{"compound": "Si2N2O (disilicon dinitride oxide)", "space_group": "Cmc21", "system": "O_N–B_Si, charge state 0, C1 symmetry", "method": "PBEsol at r²SCAN's lattice", "length of the defect's B-O bond [Å]": 1.387, "mean separation of the defect's oxygen atom from 2 neighbouring silicon atoms [Å]": 1.654}